Simulation summary

## MnVO₄ (001) surface (Imma, orthorhombic), terminated by 2 O, with V beneath
r2SCAN+U results
sphere-integrated magnetic moment of the topmost manganese atoms: 3.26 Bohr magnetons

## Mn₃(AsO₄)₂ (011) surface (P2₁/c, monoclinic), terminated by a half layer of O, with Mn, a half layer of O and As beneath
r2SCAN+U results
sphere-integrated magnetic moment of the topmost manganese atoms: 4.00 Bohr magnetons

## Ba₂NiF₆ (103) surface (I4/mmm, tetragonal), terminated by a half layer of F, with F and F beneath
r2SCAN+U results
sphere-integrated magnetic moment of the topmost nickel atoms: 1.71 Bohr magnetons

## Sr₃RhTi₂O₉ (10-10) surface (P-3m1, trigonal), terminated by a half layer of O, with SrTiO, 2 O and SrRhO beneath
r²SCAN results
sphere-integrated magnetic moment of the topmost rhodium atoms: 0.57 Bohr magnetons

## La2CoSi3 (P6/mmm), (10-10) surface, ending in half a plane of La over 2 Si
r²SCAN results
sphere-integrated magnetic moment of the topmost cobalt atoms: 1.32 Bohr magnetons

## SrMn(CO3)2 (R-3), (01-12) surface, ending in half a plane of O over C, O, half a plane of O and SrMn
r2SCAN+U results
sphere-integrated magnetic moment of the topmost manganese atoms: 4.17 Bohr magnetons

## Ta₄MoFe (001) surface (P4/mmm, tetragonal), terminated by a half layer of Fe, with Ta beneath
r²SCAN results
sphere-integrated magnetic moment of the topmost iron atoms: 2.49 Bohr magnetons

## Gd2Cu2Cd (P4/mbm), (100) surface, ending in half a plane of Cd over Cu
r²SCAN results
sphere-integrated magnetic moment of the topmost gadolinium atoms: 7.23 Bohr magnetons